DFT results

platinum dialuminide (PtAl2) [Fm-3m], iodine diffusing interstitially, at rest I takes a site of Pt and pushes that atom out by r2SCAN + harmonic transition-state theory (remark: not checked against measurements; the lowest interstitial has a host atom off its site, which may take a high barrier to reach; in the undisturbed crystal it would dissolve less, bind to vacancies much more strongly and perhaps move faster) → log10 of the diffusivity in m²/s (100 °C) -41.6, log10 of the diffusivity in m²/s (400 °C) -25.8, log10 of the diffusivity in m²/s (800 °C) -18.6, activation energy of diffusion (Arrhenius slope at 400 °C) 2.61 eV, log10 of the diffusion prefactor D0 in m²/s (400 °C) -6.3
Ta5N6 [P6_3/mcm], oxygen diffusing interstitially, in the fastest direction, along [001] by r2SCAN+rVV10 + harmonic transition-state theory on rescaled r2SCAN geometries and vibrations (remark: not checked against measurements; the real crystal is probably full of vacancies, unlike this ideal one; a lower path may have been missed; most of the impurity would be trapped at vacancies, so a measured diffusivity would be lower) → log10 of the diffusivity in m²/s (100 °C) -33.1, log10 of the diffusivity in m²/s (400 °C) -21.0, log10 of the diffusivity in m²/s (800 °C) -15.4, activation energy of diffusion (Arrhenius slope at 400 °C) 2.01 eV, log10 of the diffusion prefactor D0 in m²/s (400 °C) -6.0